DFT results

SevenNet-l3i5 (machine-learned potential) run on RuCoAl2 [Pmm2], point defect C_i^0, 24-atom supercell, elemental reference states finished: formation energy = 2.11 eV
DFT-PBEsol run on Zr3NbBi [C2/m], (001) surface, 11.0 Å film finished: surface energy σ = 0.81 J/m²
rev-vdW-DF2 run on BaPtIrGe2 [I-4m2], point defect Ir_i^0, 25-atom supercell, elemental reference states (remark: doubtful: it includes the strain energy of another functional's geometry) finished: formation energy = 2.61 eV
HISS run on Ni2Zr2Ge3 [Cmcm], (110) surface plane, 7.6 Å slab finished: E_vac − E_F = 3.57 eV
r2SCAN+D3(BJ) run on InGaSSe [P3m1], 2D sheet, 2 layers thick finished: average electron effective mass = 0.20 m_e
DFT-HSE06 run on InB3N4 [P3m1] finished: lattice constant a = 2.768 Å, c lattice constant = 9.483 Å, density ρ = 5.365 g/cm³, mean distance to the closest neighbouring atom = 1.593 Å, shortest interatomic distance = 1.475 Å
DFT-PBEsol run on Zn2WO4 [C2/c], point defect Ag_Zn, site fraction 1/8 finished: theoretical widest band gap in the vicinity of the Fermi level = 0.480 eV, theoretical energy gap between occupied and unoccupied states = 0.000 eV
BLYP run on In2Ga6As2Bi3Sb3 [C2] (remark: doubtful: it includes the strain energy of another functional's geometry) finished: formation energy referenced to the Pmm2 phases of InGa3AsSb3 and InGa3AsBi3 = 4.127 meV per atom
r2SCAN+rVV10 run on VRh [P4/mmm], Co substituting for V, 1 in 16 (remark: doubtful) finished: net spin magnetic moment per cell = 2.448 μ_B
optB88-vdW run on CaCu2Zn3 [P6/mmm] finished: N(E) within ~0.4 eV of E_F = 0.441 states/eV per atom
DFT-r2SCAN run on HfNb7C6Si2 [P3m1], point defect W_Nb (site 5 of 7), 3.57% W-doped (remark: doubtful: a reported test of magnetic order or of stability may not show what is said of it) finished: mean dopant–neighbour distance over the 3 closest atoms = 2.108 Å
HISS run on Au4Sn [I4/m] finished: theoretical bandgap energy = 0.00 eV